First-principles data

Formula; Symmetry; Case; Functional; Remark; Result
CsCl-type LaHg; Pm-3m; -; r2SCAN meta-GGA; -; "highest mode slope 4.0 cm-1/GPa; highest mode Gruneisen parameter 2.90; least Gruneisen parameter of modes from 50 cm-1 2.9; bulk modulus 56 GPa"
Ca2SnO2S2; C2/m, #12; at T = 300 K; r2SCAN meta-GGA; -; "frequency below which heat is carried in 100 nm grains (50%) 82 cm-1; frequency below which heat is carried in 100 nm grains (90%) 259 cm-1"
As2Se3; R-3m, #166; -; r2SCAN+rVV10 and r2SCAN; -; "strongest infrared line 22 cm-1; strongest infrared line's intensity 6125 km/mol; total infrared intensity 6374 km/mol; highest polar longitudinal frequency 237 cm-1"
SiSe2; P21/c; electrons; HSE06 + spin-orbit coupling; -; "Seebeck coefficient at 900 K (doping 1e+18 per cm³) -710 μV/K; Seebeck coefficient at 900 K (doping 1e+19 per cm³) -512 μV/K; Seebeck coefficient at 900 K (doping 1e+20 per cm³) -315 μV/K; Seebeck coefficient at 900 K (doping 1e+21 per cm³) -128 μV/K"
ScGa(BO3)2; R-3; electrons; HSE06 + spin-orbit coupling; -; "Seebeck coefficient at 900 K (doping 1e+18 per cm³) -855 μV/K; Seebeck coefficient at 900 K (doping 1e+19 per cm³) -657 μV/K; Seebeck coefficient at 900 K (doping 1e+20 per cm³) -459 μV/K; Seebeck coefficient at 900 K (doping 1e+21 per cm³) -265 μV/K"
ScSnF7; P21; -; r2SCAN meta-GGA; -; "powder d 0.08 pm/V; largest d with pump and harmonic polarised alike 0.13 pm/V; Miller ratio 0.032 pm/V"
Ag2GeO3; P212121, #19; hole-type charge carriers; HSE06 + spin-orbit coupling; -; "Seebeck coefficient at 600 K (doping 1e+18 per cm³) 688 μV/K; Seebeck coefficient at 600 K (doping 1e+19 per cm³) 490 μV/K; Seebeck coefficient at 600 K (doping 1e+20 per cm³) 294 μV/K; Seebeck coefficient at 600 K (doping 1e+21 per cm³) 118 μV/K"
CaZnSiO4·H2O; Cc, #9; -; r2SCAN meta-GGA; signs depend on the cell's orientation; "piezoelectric strain coefficient (d11) -3.7 pC/N; piezoelectric strain coefficient (d12) 2.1 pC/N; piezoelectric strain coefficient (d13) -0.6 pC/N; piezoelectric strain coefficient (d15) 0.5 pC/N; piezoelectric strain coefficient (d24) -1.9 pC/N; piezoelectric strain coefficient (d26) 0.5 pC/N"
Cu2ZrTe2S; C2/m, #12; at T = 300 K; r2SCAN meta-GGA; -; "lattice thermal conductivity (a) 2.5 W/(m K); lattice thermal conductivity (b) 4.4 W/(m K); lattice thermal conductivity (c) 1.7 W/(m K)"
HfTiO4; P21212, #18; -; r2SCAN meta-GGA; signs depend on the cell's orientation; "Pockels coefficient (r41) 10.9 pm/V; Pockels coefficient (r52) 9.39 pm/V; Pockels coefficient (r63) 1.00 pm/V"
Hg2Ge2As3P; C2; at 300 K; r2SCAN+rVV10; -; "frequency below which heat is carried (50%) 33 cm-1; frequency below which heat is carried (90%) 108 cm-1"
PtCr2O8; C2/m, #12; hole-type charge carriers; HSE06 + spin-orbit coupling; -; "Seebeck coefficient at 900 K (doping 1e+18 per cm³) 783 μV/K; Seebeck coefficient at 900 K (doping 1e+19 per cm³) 584 μV/K; Seebeck coefficient at 900 K (doping 1e+20 per cm³) 386 μV/K; Seebeck coefficient at 900 K (doping 1e+21 per cm³) 185 μV/K"
NaVO2F2; P21, #4; -; r2SCAN meta-GGA; -; "strongest Raman line 130 cm-1; strongest Raman line percent of area 21; strongest Raman line efficiency 1300 ×10⁻⁹ per cm per sr; total Raman efficiency 5900 ×10⁻⁹ per cm per sr; mean electronic permittivity 3.19"
SrNiPuO6; C2/c, #15; -; r2SCAN+U; -; "mean phonon frequency (Sr) 128 cm-1; mean phonon frequency (Ni) 270 cm-1; mean phonon frequency (Pu) 167 cm-1; mean phonon frequency (O) 398 cm-1"
AgAuSe4; P2/c; -; r2SCAN meta-GGA; -; "rms displacement along one axis at 0 K (Ag) 0.052 Å; rms displacement along one axis at 0 K (Au) 0.035 Å; rms displacement along one axis at 0 K (Se) 0.045 Å"
BaSrAuN; Cmcm; holes; r2SCAN + spin-orbit coupling; The undoped crystal's own electrons and holes change the coefficient by 10 μV/K or more up to 10¹⁹ per cm³ at 300 K, up to 10²⁰ at 600 K and up to 10²¹ at 900 K, and the second set's often at heavier doping and lower temperature too. Those values, of which some even have their sign reversed, hang on the gap, and on giving electrons and holes the same relaxation time. r2SCAN usually makes a gap too narrow. HSE06 gives these bands a gap of 0.13 eV; "Seebeck coefficient at 300 K (doping 1e+18 per cm³) 175 μV/K; Seebeck coefficient at 300 K (doping 1e+19 per cm³) 332 μV/K; Seebeck coefficient at 300 K (doping 1e+20 per cm³) 156 μV/K; Seebeck coefficient at 300 K (doping 1e+21 per cm³) 33 μV/K"
Li2CoCl4; P2/m; -; r2SCAN+U and HSE06; -; static dielectric constant 8
PtGeSeS2; C2/m, #12; at T = 600 K; r2SCAN+rVV10; -; "cubic forces at classical thermal displacements percent of harmonic 23; four phonon percent of heat carrying phonons scattering 17; tunnelling percent of conductivity 1"
Hg2P3Cl; C2/c; holes; r2SCAN + spin-orbit coupling; -; "Seebeck coefficient at 900 K (doping 1e+18 per cm³) 666 μV/K; Seebeck coefficient at 900 K (doping 1e+19 per cm³) 469 μV/K; Seebeck coefficient at 900 K (doping 1e+20 per cm³) 277 μV/K; Seebeck coefficient at 900 K (doping 1e+21 per cm³) 118 μV/K"
IrSiTe; P21/c, #14; -; r2SCAN meta-GGA; -; "vibrational free energy (50 K) 40 meV/atom; vibrational free energy (100 K) 37 meV/atom; vibrational free energy (200 K) 22 meV/atom; vibrational free energy (298 K) -3 meV/atom; vibrational free energy (600 K) -121 meV/atom; vibrational free energy (1000 K) -335 meV/atom"
NaMg2(SO3)2(OH)·H2O; P-1, #2; -; r2SCAN+rVV10; without LO-TO splitting; highest zone-center phonon frequency 3665 cm⁻¹
double perovskite Eu2HoTaO6; -; at T = 600 K; r2SCAN meta-GGA; -; "frequency below which heat is carried (50%) 51 cm-1; frequency below which heat is carried (90%) 169 cm-1"
GaAl3As4; P-43m; electrons; HSE06 + spin-orbit coupling; -; "highest power factor over relaxation time (300 K) 8.7 ×10¹⁰ W/(m K² s); highest power factor over relaxation time (600 K) 29 ×10¹⁰ W/(m K² s); highest power factor over relaxation time (900 K) 60 ×10¹⁰ W/(m K² s)"
Ba3Zr2O7; I4/mmm; -; r2SCAN meta-GGA; -; highest polar longitudinal frequency 678 cm-1